Simulation summary

Within PBEsol, tetragonal AgBr2Cu (space group P4/mmm, No. 123) (remark: doubtful: the cell and its end members may not have kept one structure) is found to have an E_mix (ref. AgBr and CuBr, both Fm-3m) of 45.36 meV atom⁻¹.